Computed values

formula  symmetry  functional  result
Ti₂NbV₂Fe  C2/m  r²SCAN  average distance d_avg from V to the 12 nearest atoms 2.734 Å; average distance d_avg from Nb to the 12 nearest atoms 2.736 Å
TaV₂Ir₃Rh₃Zn₃  Imm2  r²SCAN  average distance d_avg from V to the 12 nearest atoms 2.698 Å